| Formula | Space group | Case | Method | Remark | ΔE$_{f}$ [eV/atom] | experimental value |
|---|---|---|---|---|---|---|
| Ir$_{6}$ZrHfB | #99 | - | DFT (LDA) | doubtful: it includes the strain energy of another functional's geometry | -0.70 | - |
| Cu$_{3}$Co | #166 | - | PET-OMat-S (machine-learned potential) | - | 0.07 | - |
| ReSTe | #160 | - | rVV10 | doubtful: it includes the strain energy of another functional's geometry | 0.08 | - |
| PbCu$_{2}$SiSe$_{4}$ | #82 | - | DFT-PBE | - | -0.26 | - |
| Pb$_{2}$OTe | #115 | - | rVV10 | - | -0.15 | - |
| Cs5Sr2Bi3 | I4/mmm | - | DFT-r2SCAN | - | -0.70 | - |
| WC-type tantalum carbide | #187 | - | TPSS | doubtful: it includes the strain energy of another functional's geometry | -0.29 | TaC (Fm-3m): formation enthalpy = -34.1 kcal/mol (298.15 K) |
| CdHgAsBr | P3m1 | - | DFT (LDA) | doubtful: it includes the strain energy of another functional's geometry | -0.28 | - |
| NiIrCo$_{6}$ | #187 | - | DFT-PBEsol | - | 0.00 | - |
| Mg2CuCd | Fm-3m | - | DFT-PBEsol | - | -0.06 | - |
| SnZrSrBaO$_{6}$ | #216 | - | DFT-PBEsol | - | -2.89 | - |
| PbZnSc$_{2}$ | #123 | - | PET-OMat-S (machine-learned potential) | - | -0.33 | - |
| WSnSe$_{4}$ | #10 | - | PET-OMat-S (machine-learned potential) | doubtful: it includes the strain energy of another functional's geometry | -0.26 | - |
| Ga4Te3Se | P3m1 | - | r²SCAN+D3(BJ) | - | -0.46 | - |
| NbTaSi$_{4}$ | #3 | - | optB88-vdW | doubtful: it includes the strain energy of another functional's geometry | -0.34 | - |
| GeSi$_{2}$N$_{4}$ | #9 | - | DFT-r2SCAN | doubtful: it includes the strain energy of another functional's geometry | -0.86 | - |
| SnSrP | #129 | - | SevenNet-l3i5 (machine-learned potential) | - | -0.76 | - |
| Sn$_{2}$Ag$_{3}$Zr$_{3}$ | #99 | - | PET-OMat-S (machine-learned potential) | - | -0.24 | - |
| Ti$_{2}$RuBiO$_{6}$ | #146 | - | DFT-PBE | - | -1.90 | - |
| Ti$_{3}$HfSi$_{4}$ | #6 | - | DFT (LDA) | - | -0.86 | - |
| NiIrMn$_{6}$N$_{2}$ | #123 | - | DFT-PBEsol | - | -0.24 | - |
| WMoS$_{4}$ | #164 | - | DFT (LDA) | - | -1.06 | - |
| MoWO$_{6}$ | #123 | - | DFT-r2SCAN | doubtful: it includes the strain energy of another functional's geometry | -2.11 | - |
| gamma′-tetrairon nitride | - | FM | DFT-PBE | - | -0.05 | Fe4N (Pm-3m): formation enthalpy = -10.7 kJ/mol (298 K) |